{"compound": "orthorhombic ordered Mg0.25Cd0.25Zn0.5Se", "space_group": "Pmm2, #25", "method": "PET-OMat-S (machine-learned potential)", "remark": "without LO-TO splitting", "highest Γ-point phonon frequency [cm-1]": 308}
{"compound": "1T-tin(IV) selenide", "space_group": "P-3m1, #164", "method": "rVV10", "remark": "doubtful: it relaxed to a cell whose proportions differ from the given one's by over 8%", "lowest zone-center optical phonon frequency (negative if imaginary) [cm-1]": 117.2}
{"compound": "orthorhombic indium(I) sulfide", "space_group": "Cmcm, #63", "system": "ε_biax = -1.5% in the (001) plane", "method": "hybrid DFT (HSE06)", "remark": "doubtful", "energy difference ΔE with respect to the unstrained lattice [meV per atom]": 4.262}
{"compound": "BaAl2Ge2", "space_group": "Fmmm", "method": "hybrid DFT (HSE06)", "remark": "doubtful: it relaxed to a cell whose proportions differ from the given one's by over 8%", "electronic density of states near the Fermi level (within about 0.4 eV) [states/eV per atom]": 0.176}
{"compound": "hexagonal Ti3IrAgIn3", "space_group": "P-6, #174", "method": "DFT (r2SCAN)", "average volume per atom [Å^3/atom]": 18.5}
{"compound": "tetragonal Sr2Cu2InSi", "space_group": "P4mm, #99", "method": "hybrid DFT (HSE06)", "lowest zone-center optical phonon frequency (negative if imaginary) [cm-1]": 38.27}
{"compound": "cubic Li3Ga", "space_group": "Fm-3m, #225", "method": "DFT (PBEsol)", "ΔHf [eV atom⁻¹]": -0.21}
{"compound": "orthorhombic ordered CdS0.25Se0.5Te0.25", "space_group": "Pmm2, #25", "method": "MACE-MPA-0 (machine-learned potential)", "average volume per atom [Å^3/atom]": 30.7}
{"compound": "rhombohedral CsNaLiSb", "space_group": "R3m, #160", "method": "DFT (PBEsol)", "remark": "doubtful: the gap is so narrow that the bands may be inverted", "directionally averaged hole effective mass (harmonic mean) [m₀]": 0.515}
{"compound": "cubic tantalum mononitride", "space_group": "Pm-3m, #221", "system": "lattice parameters set to WN values", "experimental value": "unstrained TaN (ε, hexagonal B35): band gap 0 eV (a metal, no gap)", "method": "SCAN", "computed band gap [eV]": 0.00}
{"compound": "rhombohedral barium hexafluoroiridate(IV)", "space_group": "R-3m, #166", "system": "+1.5% (11-20) biaxial strain, out-of-plane dimension fixed", "method": "DFT (LDA)", "electronic density of states near the Fermi level (within about 0.2 eV) [states/eV per atom]": 0.969, "spin polarisation near the Fermi level [%]": -92.44, "maximum local spin moment [Bohr magnetons]": 0.678}
{"compound": "BeHF", "space_group": "I212121", "system": "-2% biaxial strain in the (100) plane", "method": "r2SCANh", "computed band gap [eV]": 7.94}
{"compound": "rhombohedral Mg2Ge3S3Se2", "space_group": "R-3m, #166", "method": "DFT (PBEsol)", "remark": "doubtful", "low-frequency dielectric constant": 187.3}
{"compound": "orthorhombic HfMoC", "space_group": "Fmmm, #69", "method": "r2SCAN-L", "electronic density of states near the Fermi level (within about 0.2 eV) [states/eV per atom]": 0.543}
{"compound": "rhombohedral barium tin oxide", "space_group": "R-3, #148", "experimental value": "BaSnO3 (perovskite, Pm-3m): band gap 3.1 eV", "method": "SCAN+rVV10", "computed band gap [eV]": 3.40}
{"compound": "AlGa3N3P", "space_group": "Cm", "method": "PET-MAD-S 1.6 (machine-learned potential)", "Hill shear modulus [GPa]": 84.13, "Hill-averaged Young's modulus [GPa]": 213.0, "highest Γ-point phonon frequency of the simulation cell [cm-1]": 619.3, "energy relative to the composition-weighted average of Ga4N3P and Al4N3P in their Cm forms [meV per atom]": -8.132, "Poisson's ratio (Voigt–Reuss–Hill average)": 0.266, "Vickers hardness HV from an empirical formula [GPa]": 12.70}